First-principles data

formula & space group & theory & Ga$_3$Al$_2$P$_4$Sb–Ga$_3$Al$_2$As$_4$Sb mixing energy (Imm2 endmembers as reference) [meV/atom] \\
\hline
ordered Ga$_{0.6}$Al$_{0.4}$As$_{0.5}$P$_{0.3}$Sb$_{0.2}$ & C2, monoclinic & GFN1-xTB (tight binding) & -5.610 \\